transition-state theory on ωB97M-V//r2SCAN+rVV10 predicts that the etch step (*O)2SiF2 + HF(g) + NH3(g) → (*O)SiF3 + *OH + NH3(g) (HF breaking the Si-O back bond, with NH3 as the proton's relay; once the site has reacted with 1 HF) on hydroxylated α-cristobalite SiO2(101) with 4.9 single silanols per nm² (1.63 nm² cell) (remark: r2SCAN+rVV10 missed its lab check on barriers; a higher saddle may lie on the way; the products lie above the transition state) has a log10 of the rate constant of crossing the barrier in s⁻¹ (from the adsorbed state, 25 °C) of 4.5, a log10 of the rate constant of crossing the barrier in s⁻¹ (from the adsorbed state, 250 °C) of 8.2 and a log10 of the rate constant of crossing the barrier in s⁻¹ (from the adsorbed state, 600 °C) of 10.3.
r2SCAN+rVV10 on r2SCAN geometries gives an extra W atom in hydrogenated amorphous carbon (a-C:H) with 36% H (mean over cells' lowest sites) (remark: not checked against measurements; the glass is a bond-switching model; an electronic state is unsure) a transition level above valence band (+1/0) of 0.12 eV.
binary-encounter-Bethe (BEB) theory on G0W0 levels//ωB97X-D3(BJ) predicts that gaseous SiCl3(SH) (name: trichloro(sulfanyl)silane) (remark: not checked against measurements) has a total electron-impact ionization cross section at 100 eV of 15.8 Å², a total electron-impact ionization cross section at 200 eV of 12.0 Å², a total electron-impact ionization cross section at 500 eV of 6.78 Å² and a total electron-impact ionization cross section at 1000 eV of 4.04 Å².
r2SCAN molecular dynamics predicts that one impact of a neutral 50 eV Ar atom on rearranged amorphous Al2O3 with F (incident along the normal, on a line that passes 0.41 Å from Al 1.6 Å below the top and 1.94 Å from O 0.8 Å below the top, slab at 0 K) (remark: not checked against measurements; one trajectory, not a mean; a learned potential made the glass) has a kinetic energy of the reflected Ar of 2.79 eV, a share of its energy that the reflected Ar keeps of 5.6 %, an exit angle of the reflected Ar (from the normal) of 34 degrees and a scattering angle of the reflected Ar (from its incident direction) of 146 degrees.
ωB97M-V/SMD//B3LYP-D4 predicts that aqueous H2O2/F⁻ oxidation of the Si-Ge bond in a Si(OH)3-GeH3 cluster representing SiGe (3 further explicit waters, etchant at 1 mol/L, its parts already together, multistep oxidation) (remark: this method missed its lab check) has an electronic energy of the reactant complex relative to the separated reactants of -56.9 kJ/mol, an electronic energy of the first transition state relative to the separated reactants (Si-F forms) of -29.5 kJ/mol, an electronic energy of the first intermediate relative to the separated reactants (adduct) of -51.0 kJ/mol, an electronic energy of the second transition state relative to the separated reactants (Si-Ge breaks) of -36.6 kJ/mol, an electronic energy of the second intermediate relative to the separated reactants (with the bond broken and a new group on the center) of -60.0 kJ/mol and an electronic energy of the third transition state relative to the separated reactants (Ge-O forms, O-O breaks and H transfer) of -2.5 kJ/mol.
LAK on r2SCAN geometries predicts that AlN:P (P63mc, [P] = 1.3×10²¹ cm⁻³, 2.78% of N sites) (periodic array of neutral dopants, at the undoped r2SCAN lattice, no spin-orbit coupling) (remark: not checked against measurements) has a theoretical band gap of the undoped host of 5.365 eV and a theoretical gap between the doped cell's filled and empty bands (at the sampled k-points) of 4.629 eV.
HSE06 predicts that the scandium–tantalum complex (Sc_Hf–Ta_Hf) in monoclinic hafnium dioxide [P2_1/c] (charge -1, spin 1/2, about C1 symmetry, nucleus: Hf with 7 O at 2.01 to 2.27 Å, 4.01 Å from the atom with the most spin) (remark: hardly checked against measurements for such a metal; the isotropic part lacks core polarization) has an isotropic ¹⁷⁷Hf hyperfine coupling a of 5.16 MHz and an axial ¹⁷⁷Hf hyperfine coupling b (A∥ = a + 2b) of 0.33 MHz.
HISS + one-dimensional multiphonon theory with HSE06 coupling gives a palladium-for-gallium substitution (Pd_Ga) in zinc-blende gallium monophosphide (net spin 3 μB at charge 0 and 2 μB at charge -1) (remark: the spin is unsure; from an extrapolated curve; other routes probably dominate; such values missed their lab check badly, and real capture can be far faster) a direct multiphonon capture cross-section at 300 K (hole capture at charge -1) of 1.3e-20 cm².